Formula, Symmetry, System, Functional, Average displacement of first-nearest-neighbor atoms away from the defect site [Å], Largest host-atom relaxation distance [Å]
FeCo4Ni3, P-4m2, "neutral Fe-on-Ni antisite (next to 4 Co, 4 Fe and 4 Ni), 32-atom cell", PBEsol, 0.005, 0.014
Zn2SSe, R3m, "neutral Se vacancy, 28-atom cell", PBEsol, -0.315, 0.615
ordered Ga₀.₂₅Al₀.₇₅As, P2/m, "v(Al)⁰ (site 1 of 3), 32-atom cell", PBE, 0.002, 0.176
SSeSn, P3m1, "v(Sn)⁰ (next to 3 S and 3 Se), 36-atom cell", PBE+D3(BJ), -0.061, 0.375
MoSSe₃W, P3m1, "Se(W)⁰, 24-atom cell", rev-vdW-DF2, 0.088, 0.188
TaMoSe4, Cm, "neutral Se vacancy (site 2 of 4), 36-atom cell", r²SCAN+rVV10, 0.201, 0.462
wurtzite MgTe, -, "v(Te)⁰, 36-atom cell", r2SCAN, -0.352, 0.465
CoNi3Pd4, R-3m, "neutral Pd-on-Co antisite, 32-atom cell", PBEsol, 0.048, 0.057
MoSeTe, P6̄m2, "Mo(Te)⁰, 24-atom cell", rev-vdW-DF2, -0.128, 0.129
ordered Cd₀.₅Hg₀.₅Se, P3m1, "v(Se)⁰ (next to 3 Cd and 1 Hg), 36-atom cell", PBE, -0.174, 1.972
Cd3SSeTe, P3m1, "neutral Te-on-S antisite, under -1.5% of biaxial strain in the (0001) plane (on the ordered crystal's own axes), 24-atom cell", PBEsol, 0.202, 0.346
Ga₃S₄Sb, I4/mmm, "v(S)⁰ (next to 5 Ga and 1 Sb), 32-atom cell", PBE, -0.595, 2.663